Calculated properties

cubic K3Bi (Fm-3m), neutral Bi vacancy, 32-atom cell | HSEsol | total spin moment ms of the cell: 1 μ_B | highest spin magnetic moment among all atomic sites: 0.071 μ_B